Simulation summary

InGaZnO₄ in the amorphous phase, O atom (neighbours Ga at 1.82 Å (which has 4 O), Zn at 1.91 Å (4 O), In at 2.27 Å (6 O); 1.47 Å from the defect) at an O vacancy (charge +2; the missing O was bonded to 1 In and 2 Ga; nearest metals Ga at 1.9 Å, Ga at 2.2 Å, In at 2.3 Å, Zn at 2.8 Å and Zn at 2.9 Å), smeared by 1 eV, energy axis anchored to the peak position measured for ZnO
functional: r2SCAN with half a core hole
remark: not checked against measurements; a learned potential made the glass
peak absorption cross section at the oxygen K edge (1st peak out of 3): 1.06 Mb
X-ray absorption cross-section σ at the 2nd of 3 O K-edge peaks: 1.09 Mb
O K-edge absorption cross section at the 3rd of 3 peaks: 0.66 Mb

amorphous indium gallium oxide with an atomic In:Ga ratio of 1:1, O atom (neighbours In at 2.18 Å (which has 6 O), In at 2.21 Å (6 O), In at 2.28 Å (7 O), In at 2.30 Å (6 O)), defect-free, melt-quenched sample 4, broadened by 1 eV, energy scale aligned to the experimental peak of ZnO
functional: r2SCAN with a full core hole
remark: not checked against measurements; a learned potential made the glass
peak absorption cross section at the oxygen K edge (1st peak out of 3): 1.18 Mb
X-ray absorption cross-section σ at the 2nd of 3 O K-edge peaks: 0.98 Mb
O K-edge absorption cross section at the 3rd of 3 peaks: 0.36 Mb